Simulation summary

At the r²SCAN+rVV10 level, the reaction SiC4H11* → C4H9* + SiH* + H* at a full inhibitor layer of butylsilane (bound by SiH3(nBu) → SiC4H11* + ½ H2; 6.1 per nm²) on clean Cu(111) (1.48 nm² surface unit cell) (remark: a surface atom is also pulled from its site) shows a transition-state Bader charge of the reacting Cu atom of 0.26 e, a transition-state Bader charge of the reacting Si atom of 1.42 e and a transition-state Bader charge of the reacting C atom of -0.23 e.